Simulation summary

ordered AgZnIn$_{0.5}$Ga$_{0.5}$ in No. 6 by r2SCAN meta-GGA → density of states N(E) averaged over approximately E$_F$ ± 0.4 eV 0.306 states/eV per atom, mixing energy relative to AgZnGa and AgZnIn in the P3m1 structure 3.246 meV per atom
B2 IrAl in No. 221, Zr on the Ir site, on 1 of 16 sublattice sites by HSE06 hybrid DFT → density of states N(E) averaged over approximately E$_F$ ± 0.4 eV 0.319 states/eV per atom
Sc$_3$Zr$_3$MnAs$_2$ (scandium zirconium manganese arsenide) in No. 157, Ta on the Zr site, on 1 of 9 sublattice sites by r2SCAN meta-GGA → density of states N(E) averaged over approximately E$_F$ ± 0.4 eV 0.976 states/eV per atom
V$_3$MnGa$_2$C$_2$ (vanadium manganese gallium carbide) in No. 156 by GGA-PBEsol → density of states N(E) averaged over approximately E$_F$ ± 0.4 eV 0.653 states/eV per atom, spin polarization near the Fermi level 8.61 %, isotropic shear modulus μ (Hill approximation) 124.3 GPa, Young's modulus E in the Hill approximation 306.2 GPa, elastic modulus C$_{11}$ 348.7 GPa, elastic modulus C$_{12}$ 93.44 GPa
intermetallic Sr$_8$Cu$_7$Pd in No. 187, far configuration by r2SCAN+SOC → density of states N(E) averaged over approximately E$_F$ ± 0.4 eV 0.567 states/eV per atom
La$_2$AuCu$_4$Si$_3$ (lanthanum gold copper silicide) in No. 21, Ga on the Si site (5-fold site), on 1 of 9 sublattice sites by HSE06 hybrid DFT → density of states N(E) averaged over approximately E$_F$ ± 0.4 eV 0.334 states/eV per atom
intermetallic Sc$_5$Pt$_4$Ga in No. 123, neutral Sc-on-Pt antisite defect (site 2 of 2), 40-atom simulation cell by GGA-PBEsol → density of states N(E) averaged over approximately E$_F$ ± 0.4 eV 0.687 states/eV per atom
intermetallic Nb$_3$W$_2$Mo$_4$ in No. 164, vanadium on the Mo site (next to 4 Nb and 4 W), on 1 of 16 sublattice sites by HSE06 hybrid DFT → density of states N(E) averaged over approximately E$_F$ ± 0.4 eV 0.448 states/eV per atom
ZrTiSe4 in P2/m by vdW-DF-C09 → density of states N(E) averaged over approximately E$_F$ ± 0.4 eV 0.266 states/eV per atom
MoP (molybdenum monophosphide) in No. 156, Ca on the Mo site, on 1 of 18 sublattice sites by r2SCAN meta-GGA → density of states N(E) averaged over approximately E$_F$ ± 0.4 eV 0.396 states/eV per atom
intermetallic Mg$_8$YAg$_4$ in No. 12, Zn on the Mg site (12-fold site), on 1 of 16 sublattice sites by HSE06 hybrid DFT → density of states N(E) averaged over approximately E$_F$ ± 0.4 eV 0.408 states/eV per atom
1T-niobium disulphide by GGA-PBEsol → density of states N(E) averaged over approximately E$_F$ ± 0.4 eV 0.523 states/eV per atom
Sc4RuCo in I422 by r2SCAN meta-GGA → density of states N(E) averaged over approximately E$_F$ ± 0.4 eV 0.935 states/eV per atom
NiAl7 in Fm-3m, Sn substituting for Al (next to 12 Al), 1 in 28 by GGA-PBEsol → density of states N(E) averaged over approximately E$_F$ ± 0.4 eV 0.427 states/eV per atom
Mg2TiIn3S8 in R-3m by HSEsol → density of states N(E) averaged over approximately E$_F$ ± 0.4 eV 0.001 states/eV per atom, largest on-site spin moment 0.855 μ_B
Ca$_2$Pt$_2$Pd$_2$P$_3$ (calcium platinum palladium phosphide) in No. 119, neutral P vacancy (5-fold site), 36-atom simulation cell by r2SCAN meta-GGA → density of states N(E) averaged over approximately E$_F$ ± 0.4 eV 0.386 states/eV per atom
BaZrP$_2$ (barium zirconium phosphide) in No. 166 by TM (remark: doubtful: the average over energy may be far from the value at the Fermi level itself, and can even change the other way) → density of states N(E) averaged over approximately E$_F$ ± 0.4 eV 0.217 states/eV per atom
MgV$_2$O$_4$ (magnesium vanadium oxide) in No. 74, Se on the O site (next to 2 Mg and 2 V), on 1 of 16 sublattice sites by AM05 → density of states N(E) averaged over approximately E$_F$ ± 0.4 eV 0.497 states/eV per atom, spin polarization near the Fermi level 94.44 %, total spin magnetic moment of the cell 16 μ_B, largest on-site spin moment 2.050 μ_B
intermetallic Au$_2$Cu$_2$Sn in No. 107 by SOGGA → density of states N(E) averaged over approximately E$_F$ ± 0.4 eV 0.297 states/eV per atom
Ba$_4$PtPdBr$_2$ (barium platinum palladium bromide) in No. 10, neutral Ba vacancy (next to 3 Br, 1 Pd and 2 Pt), 32-atom simulation cell by N12 → density of states N(E) averaged over approximately E$_F$ ± 0.4 eV 0.506 states/eV per atom
intermetallic TiPt$_9$Pd$_2$ in No. 123 by r2SCAN meta-GGA → density of states N(E) averaged over approximately E$_F$ ± 0.4 eV 1.077 states/eV per atom
ordered LaIr$_2$As$_{0.5}$P$_{1.5}$ in No. 115, Sn on the As site, on 1 of 4 sublattice sites by GGA-PBEsol → density of states N(E) averaged over approximately E$_F$ ± 0.4 eV 0.483 states/eV per atom
intermetallic Ti$_3$Al$_2$ in No. 166 by MVS → density of states N(E) averaged over approximately E$_F$ ± 0.4 eV 0.567 states/eV per atom, spin polarization near the Fermi level -10.75 %, largest on-site spin moment 0.787 μ_B
CoAl4 in I4/mmm, neutral C interstitial, 25-atom cell by r2SCAN meta-GGA → density of states N(E) averaged over approximately E$_F$ ± 0.4 eV 0.371 states/eV per atom